Simulation summary

[r2SCAN] tetragonal aluminum nitride (space group P42/mnm, No. 136): energy of formation = -1.6 eV per atom [experimental value: AlN (hexagonal, P63mc): formation enthalpy = -318 kJ/mol (298.15 K)]
[SevenNet-l3i5 (machine-learned potential)] rhombohedral NaOsF6 (space group R-3m, No. 166) (remark: without LO-TO splitting): top optical phonon = 672 cm⁻¹